Computed values

gallium nitride (GaN), gallium–nitrogen divacancy (V_{Ga}–V_{N}), charge -1, spin 1/2, about C1 symmetry, nucleus: Ga with 4 N at 1.92 to 1.96 Å, 1.92 Å from the atom with the most spin, the lower in isotropic coupling's size of 2 such
functional: hybrid DFT (HSE06)
remark: the isotropic part lacks core polarization
⁶⁹Ga isotropic hyperfine coupling: -101 MHz
axial hyperfine coupling constant b of ⁶⁹Ga (with A∥ = a + 2b): 0.93 MHz